Mg7Se2Te5 (R3m) was studied in HSE06, where its unit-cell edge length a equals 4.464 Å, its unit cell dimension c equals 76.74 Å, its density equals 3.634 g/cm^3, its nearest-neighbor distance averaged over all atoms equals 2.699 Å, its shortest Mg–X distance (X in the first shell) equals 2.576 Å and its maximum first-shell Mg–neighbour separation r<sub>max</sub> equals 2.795 Å.

Within r2SCAN, Ni2ZrGe2 (I4/mmm) is found to have a ρ<sub>0λ</sub> along c of 7.958 10⁻¹⁶ Ω m².